Calculated properties

When a neutral Sn atom on In's site in clean InN(0001)-2×2 with In adatoms (1.30 nm² cell) is calculated with HSE06-D3(BJ)//r2SCAN+rVV10 (remark: r2SCAN+rVV10 missed its lab check; its electronic state is in doubt; the polar slab has an unscreened field), the segregation energy from the fifth atomic layer to the top atomic layer (a threefold site) (negative if favourable) is 0.15 eV.